## R-3m MoB2(10-14)/Fm-3m AgBr(100) interface
r2SCAN+rVV10 results
shortest distance across: 2.24 Å
interface dipole: -0.28 eV

## Fe(110)–Ta-terminated Ta2N(0001) interface
r2SCAN+rVV10 results
remark: this method failed its lab check
work of separation: 5.01 J/m²
work of adhesion (at most twice the metal's surface energy): 5.01 J/m²
contact angle: 40 degrees

## Ga electrode on a-Al2O3
DFT (r2SCAN) results
remark: a learned potential made the glass
work function of the parted electrode: 4.217 eV
unrelaxed work of separation: 0.748 J/m²

## F-43m BeSe(110) on C2/m Na5NpO6(010)
r2SCAN+rVV10 results
work of separation: 0.63 J/m²
shortest distance across: 1.50 Å
interface dipole: 2.70 eV

## Cd on InAlAs2(001)
r2SCAN with HSE06 band edges results
remark: this method failed a lab check: a barrier's change between two contacts on one III–V crystal; this method failed a lab check: a barrier's change between two nitrides or other such compounds on Si or Ge
electron barrier: 0.87 eV
hole barrier: 0.49 eV

## WRh3 on BP(001)
r2SCAN with HSE06 band edges results
remark: this method failed its lab check
electron barrier: 1.16 eV
hole barrier: 0.78 eV

## Pm-3m ErMg(110)/Ia-3 Gd2O3(110) interface
r2SCAN+rVV10 results
shortest distance across: 2.12 Å
interface dipole: 2.59 eV

## LuZr electrode on a-ZrO2
r2SCAN with HSE06 band edges results
remark: a learned potential made the glass; doubtful
hole barrier: 4.272 eV

## Ti3Au on diamond(001)
DFT (r2SCAN) results
interface energy: 2.71 J/m²

## Ir(111) on LaGaO3(120) (orthorhombic perovskite structure)
r2SCAN+rVV10 with HSE06 band edges results
electron barrier: 2.88 eV

## PtSn2 on ZnTe(001)
DFT (r2SCAN) results
interface energy: 0.56 J/m²

## Fm-3m GeTe(100)/Pnma SrCaGe(100) heterostructure
r2SCAN+rVV10 with HSE06 band edges results
valence offset (film less substrate): 0.10 eV
conduction offset (film less substrate): -0.48 eV